Computed values

## La5Ag2Sn in I4/mcm, Lu_La center (12-fold site), substitution level 1/20
r2SCAN meta-GGA results
N(E) within ~0.4 eV of EF: 1.128 states/eV per atom

## MoPt2Ge3 in Pmc2_1, V_Ge[0] center (next to 2 Ge, 2 Mo and 4 Pt), 24-atom supercell
HSE12 results
N(E) within ~0.4 eV of EF: 0.242 states/eV per atom

## Pd3Nb6S16Br2 in P1, large pair separation
HISS results
N(E) within ~0.4 eV of EF: 0.168 states/eV per atom

## Co3Al in I4/mmm
r2SCAN meta-GGA results
N(E) within ~0.4 eV of EF: 0.766 states/eV per atom
spin polarisation of the electronic states near the Fermi level: -61.22 %
VRH shear modulus G: 93.05 GPa
E_Hill: 238.7 GPa
max. atomic spin moment ms: 2.094 μ_B
isotropic Poisson ratio (VRH): 0.283

## Mg3YNi8 in R3m, Cd_Mg center (next to 4 Mg and 12 Ni), substitution level 1/12
r²SCAN+rVV10 results
N(E) within ~0.4 eV of EF: 0.874 states/eV per atom

## Ti4Mo2Si5 in C2/c, As_Si center (next to 4 Mo, 2 Si and 4 Ti), substitution level 1/20
r2SCAN meta-GGA results
N(E) within ~0.4 eV of EF: 0.465 states/eV per atom

## Ca3Ag2Al9 in C2/m, Sn substituting for Al (8-fold site), 1 in 18
DFT-LDA results
N(E) within ~0.4 eV of EF: 0.311 states/eV per atom

## Ir2CoZn in Cm, Au_Zn center, substitution level 1/9
r2SCAN meta-GGA results
N(E) within ~0.4 eV of EF: 0.732 states/eV per atom
spin polarisation of the electronic states near the Fermi level: -35.40 %
total spin moment per cell: 26.25 μ_B
max. atomic spin moment ms: 2.145 μ_B

## CaLaAl2Si2 in P-3m1, Hf_Ca center, substitution level 1/4
r2SCAN meta-GGA results
N(E) within ~0.4 eV of EF: 0.341 states/eV per atom

## ScZrIrAg in F-43m, Zr_Ag[0] center, 32-atom supercell
HSE06 hybrid DFT results
N(E) within ~0.4 eV of EF: 0.602 states/eV per atom

## IrCoGe2Si2 in C2/m
DFT (PBEsol) results
N(E) within ~0.4 eV of EF: 0.381 states/eV per atom

## Hf2Pt3Ni3 in P63/mmc, Y substituting for Hf (site 2 of 2), 1 in 12
r2SCAN meta-GGA results
N(E) within ~0.4 eV of EF: 0.385 states/eV per atom